Compound, Case, Theory, Remark, Transition level above valence band of amorphous InGaZnO4 (+2/0) [eV]
O vacancy near the amorphous SiO2/amorphous InGaZnO4 interface (model 2), 2.1 Å into the amorphous InGaZnO4 from interface 2, HSE06, one site in one model; one charge is only metastable; the glass itself may hold the carrier; a lower structure may be missing; this method missed its lab check, 3.41